DFT results

Task: estimate the r²SCAN+rVV10//rev-vdW-DF2 result for the reaction Ta(Cp)* → Ta(cyclo[CCHCHCHCH])* + H* on N-terminated ε-TaN(10-11) (remark: the same calculation in rev-vdW-DF2 missed its lab check).
Answer: E$_{TS}$ − E$_{IS}$, with the adsorbed reactant as initial state 0.66 eV

Task: estimate the r²SCAN+rVV10//rev-vdW-DF2 result for the reaction CH2C(CH2)CH2O* → tmm* + O* on Ru(10-11) (tmm: trimethylenemethane) (remark: the same calculation in rev-vdW-DF2 missed its lab check).
Answer: E$_{TS}$ − E$_{IS}$, with the adsorbed reactant as initial state 0.73 eV

Task: estimate the RPBE//rev-vdW-DF2 result for the HI(a) → H(a) + I(a) dissociation step on the Si-terminated Mo$_{3}$Si(110) facet.
Answer: E$_{TS}$ − E$_{IS}$, with the adsorbed reactant as initial state 0.12 eV and transition-state level on the energy profile, with the gas-phase reactant as zero 0.10 eV

Task: estimate the rev-vdW-DF2 result for Hf(NH)Br$_{2}$* dissociation to HfNBr$_{2}$* + H* on the HfN(100) surface exposing both Hf and N (remark: this method missed its lab check; the program warned about an electronic state; the barrier may be too low, as DFT didn't follow the whole path).
Answer: E$_{TS}$ − E$_{IS}$, with the adsorbed reactant as initial state 1.01 eV

Task: estimate the optB88-vdW//rev-vdW-DF2 result for the H-transfer step from adsorbed NH$_{2}$N to the Ir(211) surface, NH$_{2}$N* → NHN* + H* (remark: the same calculation in rev-vdW-DF2 missed its lab check).
Answer: E$_{TS}$ − E$_{IS}$, with the adsorbed reactant as initial state 0.82 eV

Task: estimate the RPBE//rev-vdW-DF2 result for the reaction Sc(Cp)* → Sc(cyclo[CCHCHCHCH])* + H* on Al/Sc-terminated Al3Sc(111).
Answer: E$_{TS}$ − E$_{IS}$, with the adsorbed reactant as initial state 1.38 eV

Q: What does RPBE//rev-vdW-DF2 give for the reaction CH2CHO* → CHCHO* + H* on Cu(111)?
A: The E$_{TS}$ − E$_{IS}$, with the adsorbed reactant as initial state is 1.21 eV.

Q: What does r²SCAN+rVV10//rev-vdW-DF2 give for CH$_{3}$CH$_{2}$CH$_{2}$CH$_{2}$* dissociation to CH$_{3}$CH$_{2}$CH$_{2}$CH* + H* on the NiAl(110) surface exposing both Al and Ni (remark: the same calculation in rev-vdW-DF2 missed its lab check)?
A: The E$_{TS}$ − E$_{IS}$, with the adsorbed reactant as initial state is 0.70 eV.